Na2CdCl4 (Cmmm)
functional: r²SCAN+D3(BJ)
lowest zone-center optical phonon frequency (negative if imaginary): 65.79 cm^-1
ε_∞ (isotropic average): 2.670
static refractive index n(0) averaged over directions: 1.634

Sc2Te (I4/mmm), +3% biaxial strain in the (001) plane
functional: PET-OMat-S (machine-learned potential)
lowest zone-center optical phonon frequency (negative if imaginary): 77.63 cm^-1

Hf2GeS4Se2 (Cm)
functional: r²SCAN+D3(BJ)
lowest zone-center optical phonon frequency (negative if imaginary): 57.41 cm^-1

BaLaAuO4 (I4mm)
functional: hybrid DFT (HSE06)
lowest zone-center optical phonon frequency (negative if imaginary): -81.01 cm^-1

ScAg3As2O8 (C2/m), at 6 GPa
functional: DFT (PBEsol)
lowest zone-center optical phonon frequency (negative if imaginary): -52.44 cm^-1

AgPbBr3 (Pm), +2.4% biaxial strain in the (001) plane, other dimensions held
functional: DFT (r2SCAN)
lowest zone-center optical phonon frequency (negative if imaginary): 14.57 cm^-1
ε_∞ (isotropic average): 3.913
static refractive index n(0) averaged over directions: 1.978

ordered SrTe0.25Se0.75 (R-3m)
functional: DFT (r2SCAN)
lowest zone-center optical phonon frequency (negative if imaginary): 56.81 cm^-1
ε_∞ (isotropic average): 4.888
static refractive index n(0) averaged over directions: 2.211
birefringence (n_e − n_o): -0.007

Gd3CuO6 (P-1)
functional: DFT (r2SCAN)
lowest zone-center optical phonon frequency (negative if imaginary): 73.04 cm^-1

Hg4Zn2S3Se3 (P3m1)
functional: DFT (LDA)
lowest zone-center optical phonon frequency (negative if imaginary): 17.40 cm^-1

ordered Ti0.5Zr0.5Se0.5Te1.5 (P3m1)
functional: r²SCAN+rVV10
lowest zone-center optical phonon frequency (negative if imaginary): 18.44 cm^-1

ScAlPAs (R3m)
functional: DFT (r2SCAN)
lowest zone-center optical phonon frequency (negative if imaginary): 34.51 cm^-1

RbScIn2I6 (R3)
functional: PET-MAD-S 1.6 (machine-learned potential)
lowest zone-center optical phonon frequency (negative if imaginary): 24.95 cm^-1

ordered Al0.25Ga0.75P0.75Sb0.25 (P3m1)
functional: PET-MAD-S 1.6 (machine-learned potential)
lowest zone-center optical phonon frequency (negative if imaginary): 49.71 cm^-1
lattice thermal conductivity at 300 K, averaged over x, y and z: 23.23 W/(m K)
300 K lattice thermal conductivity (LTC) transverse to the c axis: 28.26 W/(m K)
lattice thermal conductivity parallel to c (300 K): 13.17 W/(m K)
κ_l,avg (300 K, no isotope scattering): 23.79 W/(m K)

RbAlSi (P-6m2)
functional: DFT (PBEsol)
lowest zone-center optical phonon frequency (negative if imaginary): 80.47 cm^-1

InGa2AsP2 (I-4m2)
functional: DFT (PBEsol)
lowest zone-center optical phonon frequency (negative if imaginary): 70.28 cm^-1
lattice thermal conductivity at 300 K, averaged over x, y and z: 30.86 W/(m K)
300 K lattice thermal conductivity (LTC) transverse to the c axis: 33.56 W/(m K)
κ_l,avg (300 K, no isotope scattering): 31.37 W/(m K)

VNi6Bi (P4/mmm), -1% biaxial strain in the (001) plane
functional: DFT (PBEsol)
lowest zone-center optical phonon frequency (negative if imaginary): 36.72 cm^-1